Compound & Symmetry & Case & Theory & Result & experiment \\
\hline
NaLiMgSe$_{2}$ & No. 156 & - & ωB97X & calculated energy gap 7.7 eV & - \\
Na3Li3TePo2 & Imm2 & +2.25% uniaxial strain along [001], other dimensions held & r²SCAN & energy relative to the unstrained structure 1.669 meV per atom; σ$_{uniaxial}$ (tensile > 0) 0.803 GPa & - \\
KC2O2 & C2/m & - & PBEsol & Debye temperature derived from elastic moduli 218.9 K & - \\
Ag3Si & Pmm2 & - & HSE06 & cell volume per atom 17 A^3/atom & - \\
WTa$_{2}$Mo$_{6}$ & No. 162 & - & r²SCAN & phonon-limited basal-plane resistivity at 300 K 6.041 μΩ·cm; ρ$_{c}$ (phonon-limited, 300 K) 5.091 μΩ·cm; λ$_{ep}$ 0.264; electronic mean free path ℓ at 300 K 16.70 nm & - \\
LaMgAsO & No. 129 & - & HSE06 & cell volume per atom 20 A^3/atom & - \\
Na$_{2}$AsPS$_{4}$ & No. 1 & [001] axis strained by +2%, remaining dimensions unchanged & PBEsol & energy relative to the unstrained structure 0.735 meV per atom; σ$_{uniaxial}$ (tensile > 0) 0.509 GPa & - \\
PdCu$_{3}$ & No. 166 & - & LDA & calculated energy gap 0.0 eV & PdCu3 (Fm-3m): band gap = 0 eV (a metal, no gap) \\